DFT results

WC run on HgAc4LiGe2 (space group R-3m, No. 166) finished: near-Fermi-level density of states (DOS, window half-width ≈ 0.2 eV) = 0.988 states/eV per atom
DFT-PBEsol run on Sb3AgSn (space group Cm) finished: near-Fermi-level density of states (DOS, window half-width ≈ 0.2 eV) = 0.488 states/eV per atom
DFT-r2SCAN run on Ba2Ir2N3F3 (space group Fmm2) finished: near-Fermi-level density of states (DOS, window half-width ≈ 0.2 eV) = 0.364 states/eV per atom
DFT-r2SCAN run on RuMoN (space group I-4m2, No. 119), P = 4 GPa finished: near-Fermi-level density of states (DOS, window half-width ≈ 0.2 eV) = 0.781 states/eV per atom
revTPSS run on Mo2NbW (space group C2/m, No. 12), constrained to the TaNbMo2 lattice finished: near-Fermi-level density of states (DOS, window half-width ≈ 0.2 eV) = 0.440 states/eV per atom, ⟨vF⟩ = 7.333 10⁵ m/s
DFT-PBE run on Ti2Co (space group Fm-3m, No. 225) finished: near-Fermi-level density of states (DOS, window half-width ≈ 0.2 eV) = 1.008 states/eV per atom
DFT-PBE run on Al2Fe6C (space group P4/mmm, No. 123) finished: near-Fermi-level density of states (DOS, window half-width ≈ 0.2 eV) = 0.741 states/eV per atom, spin polarisation in the vicinity of the Fermi level = -64.96 %, largest atomic spin magnetic moment = 2.287 μ_B
vdW-DF-C09 run on Al2YSi2 (space group P-3m1, No. 164) finished: near-Fermi-level density of states (DOS, window half-width ≈ 0.2 eV) = 0.329 states/eV per atom
PBE+D3(BJ) run on ZnAg (space group P4/mmm, No. 123) finished: near-Fermi-level density of states (DOS, window half-width ≈ 0.2 eV) = 0.241 states/eV per atom
DFT-r2SCAN run on WIrO5 (space group Amm2, No. 38) finished: near-Fermi-level density of states (DOS, window half-width ≈ 0.2 eV) = 0.236 states/eV per atom, largest atomic spin magnetic moment = 0.000 μ_B
DFT-r2SCAN run on NiFe5 (space group Cmmm, No. 65), uniaxially strained by +1% along [100] finished: near-Fermi-level density of states (DOS, window half-width ≈ 0.2 eV) = 0.702 states/eV per atom, spin polarisation in the vicinity of the Fermi level = -61.63 %, largest atomic spin magnetic moment = 2.775 μ_B
DFT-PBE run on PdPtTi2Si4 (space group Pm, No. 6), uniaxially strained by +2% along [010] finished: near-Fermi-level density of states (DOS, window half-width ≈ 0.2 eV) = 0.442 states/eV per atom, strain-induced change in total energy = 1.450 meV/atom, σ (uniaxial, tension positive) = 1.657 GPa
PBE+D3(BJ) run on SnVSe4 (space group P-3m1, No. 164), ε_biax = -1.2% in the (0001) plane (remark: doubtful: the average over energy may be far from the value at the Fermi level itself, and can even change the other way) finished: near-Fermi-level density of states (DOS, window half-width ≈ 0.2 eV) = 0.396 states/eV per atom
SCAN run on AlTiBi2O6 (space group P4/mmm, No. 123), P = 6 GPa finished: near-Fermi-level density of states (DOS, window half-width ≈ 0.2 eV) = 0.277 states/eV per atom
DFT (LDA) run on Ti2LaCsSe6 (space group P-6m2, No. 187) finished: near-Fermi-level density of states (DOS, window half-width ≈ 0.2 eV) = 0.372 states/eV per atom
DFT (LDA) run on Pd2Pt2GeSi3 (space group Pm, No. 6), biaxially strained by -4.5% in the (001) plane, cell otherwise fixed finished: near-Fermi-level density of states (DOS, window half-width ≈ 0.2 eV) = 0.254 states/eV per atom, mean in-plane stress σ∥ (positive = tensile) = -23.31 GPa